Computed values

We ran DFT (r2SCAN) on the Ni_i defect in baddeleyite-type hafnium(IV) oxide (charge state 0) and found that its Bader charge of O (mean over 2 atoms 2.8 Å from the defect's centre, the lower in value of 2 sorts there) is -1.33 e, its Bader charge of O (one atom 2.8 Å from the defect's centre, the higher in value of 2 sorts there) is -1.29 e, its Bader charge of O (one atom 3.0 Å from the defect's centre) is -1.36 e, its Bader charge of Hf (one atom 3.0 Å from the defect's centre) is 2.65 e, its Bader charge of O (one atom 3.2 Å from the defect's centre) is -1.30 e and its Bader charge of Hf (one atom 4.8 Å from the defect's centre) is 2.66 e. When the gas-phase reaction Be(NMe2)2 → Be(NMe2) + NMe2 is calculated with a collision-limit estimate on PBE0-D3(BJ) (remark: not checked against measurements), the log10 of an upper bound on the high-pressure rate constant in s⁻¹ (200 °C) is -24.9, the log10 of an upper bound on the high-pressure rate constant in s⁻¹ (300 °C) is -17.1 and the log10 of an upper bound on the high-pressure rate constant in s⁻¹ (400 °C) is -11.6. We ran DFT (r2SCAN) on the Si_i defect in pentatitanium trisilicide [No. 193] (remark: not checked against measurements; a lower path may exist; uses lower magnetic states in which it wasn't relaxed) and found that its migration volume (in the basal plane) is 4.8 Å³, its Vineyard attempt frequency (in the basal plane) is 280 THz and its magnitude of the saddle's imaginary frequency (in the basal plane) is 1.1 THz. We ran CCSD(T)//PBE0-D3(BJ) on the gas-phase reaction BiH2(NEtMe) → BiH2(NHMe) + C2H4 (remark: not checked against measurements) and found that its activation enthalpy at 298 K (one step) is 246.8 kJ/mol. When a vacancy of O next to a vacancy of O in alpha-quartz GeO2 [P3121] (charge -1, spin 1/2, about C2 symmetry, nucleus: O with 2 Ge at 1.72 to 1.80 Å, 3.78 Å from the atom with the most spin, mean of 2 alike) is calculated with r2SCAN on HSE06 geometries, the quadrupole coupling eQVzz/h of ¹⁷O is -7.13 MHz and the net spin on the atom (in its Voronoi cell) is 0.043 electrons. We ran DFT (r2SCAN) on an In atom (bonded to 5 O; 2.58 Å from the defect) at interstitial H (charge +1; as a hydroxyl; nearest metals In at 2.6 Å, In at 2.6 Å, In at 2.7 Å, Ga at 2.8 Å and In at 3.0 Å) in amorphous multicomponent oxide with In, Ga and Zn cations in a mole ratio of 4:2:3 (remark: not checked against measurements; a learned potential made the glass; without the cell's charged background, about 0.2 eV higher per unit of positive charge; with the core hole its sign may differ) and found that its initial-state In 1s binding-energy shift (relative to its element's mean in the defect-free film) is 0.31 eV and its initial-state In 1s binding-energy shift (relative to the same atom without the defect) is 0.40 eV. When a Ga atom (bonded to 4 O; 3.11 Å from the defect) at an O vacancy holding one H (charge -1; as H on metal; the missing O was bonded to 2 In, 1 Ga and 1 Zn; nearest metals Zn at 1.8 Å, In at 1.8 Å, Ga at 1.9 Å, In at 2.7 Å and Ga at 3.3 Å) in amorphous InGaZnO4 generated with a cooling rate of 270 K/ps is calculated with LAK on r2SCAN geometries (remark: such values missed their lab check; a learned potential made the glass; it may ionize in a larger cell; metals trap two of the electrons, and in HSE06 such forms are almost never as stable as charge +1; includes a lasting rearrangement of the glass), the quadrupole coupling C_Q of ⁷¹Ga is -13.6 MHz. When an isolated neutral As–Sr atom pair (lowest-lying state found, measured from the free-atom dissociation limit) is calculated with scalar-relativistic LDA (remark: not checked against measurements), the interaction energy (2.2 Å apart) is -0.685 eV and the interaction energy (2.4 Å apart) is -1.461 eV.